Simulation summary

At the hybrid DFT (HSE06) level, rhombohedral F3K (R-3m, No. 166) shows an E_f of -1.31 eV/atom.
At the HSE06+D3 level, Ca2AsBr (R-3m) shows an E_f of -1.76 eV/atom.
At the DFT (r2SCAN) level, orthorhombic Li2S3Zr (Immm, No. 71) shows an E_f of -1.71 eV/atom.
At the HSE06+D3 level, trigonal CaLi2O2 (P-3m1, No. 164) shows an E_f of -2.49 eV/atom.
According to DFT (r2SCAN), monoclinic KMo2O9Ta (Cm, No. 8) has an E_f of -2.42 eV/atom.
According to DFT (r2SCAN), tetragonal B2C2Yb (P4/mbm, No. 127) has an E_f of -0.50 eV/atom.
At the r²SCAN+rVV10 level, trigonal Cl7Nb3Te (P-3m1, No. 164) shows an E_f of -1.55 eV/atom.
According to hybrid DFT (HSE06), YBi3O6 (Ia-3) has an E_f of -1.67 eV/atom.